First-principles data

Calculations on LiNbO2 (space group R3m) with DFT (r2SCAN) yield a rms displacement along one axis at 0 K (Li) of 0.090 Å, a rms displacement along one axis at 0 K (Nb) of 0.028 Å and a rms displacement along one axis at 0 K (O) of 0.050 Å.
Calculations on CdGa4P4S (space group R3m) with DFT (r2SCAN) yield a rms displacement along one axis at 0 K (Cd) of 0.045 Å, a rms displacement along one axis at 0 K (Ga) of 0.042 Å, a rms displacement along one axis at 0 K (P) of 0.047 Å and a rms displacement along one axis at 0 K (S) of 0.051 Å.
With r²SCAN+U+rVV10, we obtain for triclinic NiCo5O12 (space group No. 2) a rms displacement along one axis at 0 K (Ni) of 0.034 Å, a rms displacement along one axis at 0 K (Co) of 0.035 Å and a rms displacement along one axis at 0 K (O) of 0.050 Å.
With DFT (r2SCAN), we obtain for monoclinic La3ONS2 (space group No. 12) a rms displacement along one axis at 0 K (La) of 0.034 Å, a rms displacement along one axis at 0 K (O) of 0.059 Å, a rms displacement along one axis at 0 K (N) of 0.058 Å and a rms displacement along one axis at 0 K (S) of 0.055 Å.
With r²SCAN+rVV10, we obtain for monoclinic RbNbOBr4 (space group No. 5) a rms displacement along one axis at 0 K (Rb) of 0.058 Å, a rms displacement along one axis at 0 K (Nb) of 0.039 Å, a rms displacement along one axis at 0 K (O) of 0.064 Å and a rms displacement along one axis at 0 K (Br) of 0.051 Å.
Calculations on monoclinic Er2SiO5 (space group No. 14) with DFT (r2SCAN) yield a rms displacement along one axis at 0 K (Er) of 0.030 Å, a rms displacement along one axis at 0 K (Si) of 0.039 Å and a rms displacement along one axis at 0 K (O) of 0.055 Å.
Calculations on tetragonal BaSeO4 (space group No. 88) with DFT (r2SCAN) yield a rms displacement along one axis at 0 K (Ba) of 0.040 Å, a rms displacement along one axis at 0 K (Se) of 0.039 Å and a rms displacement along one axis at 0 K (O) of 0.069 Å.
Calculations on cubic CaSc2O4 (space group No. 227) with DFT (r2SCAN) yield a rms displacement along one axis at 0 K (Ca) of 0.045 Å, a rms displacement along one axis at 0 K (Sc) of 0.041 Å and a rms displacement along one axis at 0 K (O) of 0.055 Å.
Calculations on tetragonal ZrFe4Al8 (space group No. 139) with DFT (r2SCAN) yield a rms displacement along one axis at 0 K (Zr) of 0.037 Å, a rms displacement along one axis at 0 K (Fe) of 0.038 Å and a rms displacement along one axis at 0 K (Al) of 0.049 Å.
Calculations on orthorhombic MgGaON (space group No. 29) with DFT (r2SCAN) yield a rms displacement along one axis at 0 K (Mg) of 0.049 Å, a rms displacement along one axis at 0 K (Ga) of 0.036 Å, a rms displacement along one axis at 0 K (O) of 0.053 Å and a rms displacement along one axis at 0 K (N) of 0.050 Å.
Calculations on rhombohedral Sc5Ti3N8 (space group No. 166) with DFT (r2SCAN) yield a rms displacement along one axis at 0 K (Sc) of 0.037 Å, a rms displacement along one axis at 0 K (Ti) of 0.039 Å and a rms displacement along one axis at 0 K (N) of 0.050 Å.
With DFT (r2SCAN), we obtain for tetragonal ZnBeO2 (space group No. 122) a rms displacement along one axis at 0 K (Zn) of 0.040 Å, a rms displacement along one axis at 0 K (Be) of 0.058 Å and a rms displacement along one axis at 0 K (O) of 0.050 Å.
Calculations on MgCdTe2 (space group R3m) with r²SCAN+rVV10 yield a rms displacement along one axis at 0 K (Mg) of 0.064 Å, a rms displacement along one axis at 0 K (Cd) of 0.049 Å and a rms displacement along one axis at 0 K (Te) of 0.044 Å.
With r²SCAN+U, we obtain for FeSb2O6 (space group P42/mnm) a rms displacement along one axis at 0 K (Fe) of 0.039 Å, a rms displacement along one axis at 0 K (Sb) of 0.028 Å and a rms displacement along one axis at 0 K (O) of 0.053 Å.
Calculations on tetragonal BaSr4Au2O8 (space group No. 139) with DFT (r2SCAN) yield a rms displacement along one axis at 0 K (Ba) of 0.037 Å, a rms displacement along one axis at 0 K (Sr) of 0.042 Å, a rms displacement along one axis at 0 K (Au) of 0.029 Å and a rms displacement along one axis at 0 K (O) of 0.059 Å.
Calculations on tetragonal Al2AsP (space group No. 122) with DFT (r2SCAN) yield a rms displacement along one axis at 0 K (Al) of 0.051 Å, a rms displacement along one axis at 0 K (As) of 0.040 Å and a rms displacement along one axis at 0 K (P) of 0.048 Å.